zinc-blende carborundum, substitutional gold impurity at the silicon site, 3C polytype, charge +2, spin 1/2, about C3v symmetry, nucleus: Si with 4 C at 1.87 to 1.88 Å, 1.88 Å from the atom with the most spin, mean of 3 alike by DD-PBE0 on HSE06 geometries => site spin magnetisation (Voronoi-cell integration) 0.007 electrons
m-hafnium(IV) oxide, complex formed by a substitutional lutetium impurity at the hafnium site and a substitutional sulfur impurity at the oxygen site, charge 0, spin 1/2, on the O site with 3 Hf at a mean 2.08 Å, about C1 symmetry, nucleus: Hf with 6 O at 2.05 to 2.23 Å and 1 S at 2.44 Å, 2.44 Å from the atom with the most spin by PBEsol on HSE06 geometries (remark: this charge is never the stable one) => site spin magnetisation (Voronoi-cell integration) 0.014 electrons